First-principles data

Within PET-MAD-S 1.6 (machine-learned potential), LiCd2AlSe4 [I-4] is found to have a volume per atom of 26 Å³ per atom.